DFT results

When SrZn<sub>3</sub>Sn<sub>2</sub> (C2/m) is calculated with DFT-r2SCAN, the mean atomic volume is 23.6 Å³/atom.

When Sc<sub>3</sub>TiGa<sub>12</sub> (P4/mmm) is calculated with DFT-r2SCAN, the mean atomic volume is 16.5 Å³/atom.